Crystal	System	Theory	Remark	log10 reaction rate (s⁻¹ per free site, from gas, 1 Torr, 25 °C)	log10 reaction rate (s⁻¹ per free site, from gas, 1 Torr, 250 °C)	log10 reaction rate (s⁻¹ per free site, from gas, 1 Torr, 600 °C)	log10 of the rate constant in s⁻¹ for reaction from the adsorbed state at 25 °C	log10 of the rate constant in s⁻¹ for reaction from the adsorbed state at 250 °C	log10 of the rate constant in s⁻¹ for reaction from the adsorbed state at 600 °C
NH2-terminated α-cristobalite SiO2(101) at 4.9 NH2 nm⁻²	etch step (*O)3Si(NH2) + HF(g) → (*O)3SiF + NH3(g) (HF replacing NH2, with a neighbouring group of the surface as the proton's relay), 1.63 nm² cell	transition-state theory on RPBE//r²SCAN+rVV10	r2SCAN+rVV10 missed its lab check on barriers; the surface is metastable, as it has a lower form	-17.1	-9.3	-5.2	-13.4	-2.7	2.9